Calculated properties

compound	symmetry	method	result
Lu3Ru2Cu	No. 123	DFT (r2SCAN)	reflectance at a wavelength of 450 nm 46 %; reflectance at a wavelength of 550 nm 49 %; reflectance at a wavelength of 633 nm 49 %; reflectance at a wavelength of 650 nm 51 %
LaMn2GeSi	No. 107	DFT (r2SCAN)	calculated energy band gap 0.00 eV
Dy4O4(BO3)Cl	P21/c	DFT (r2SCAN)	conduction-band density-of-states effective mass 8.2 mₑ; CB effective density of states at 300 K 5.9e+20 cm⁻³; energy separation to the next conduction band 0.00 eV; hole mass 7.6 mₑ; m*_DOS,h 6.7 mₑ; effective density of states in the valence band at 300 K 4.3e+20 cm⁻³
K3Pa2PuSe6	No. 12	r2SCAN+rVV10	valence-band separation Ev1 − Ev2 within the VBM spin channel 0.00 eV
Ba3Sr4O7	No. 71	DFT (r2SCAN)	b-axis hole effective mass 0.39 mₑ; hole eff. mass (a direction) 8.0 mₑ
Hg2PdNpO6	No. 12	DFT (r2SCAN)	energy above the ground-state hull 32 meV per atom; cohesive energy Ec 4.08 eV atom⁻¹; mass per unit volume 10.06 g/cm3; energy of formation including the spin-orbit interaction -1.462 eV atom⁻¹
Ba2Ca12Ga7	No. 174	DFT (r2SCAN)	avg. Bader charge (Ba) 1.13 e; avg. Bader charge (Ca) 1.24 e; avg. Bader charge (Ga) -2.45 e
beta-FeSe	P4/nmm	r2SCAN+rVV10	m* of holes parallel to the (001) plane 1.2 mₑ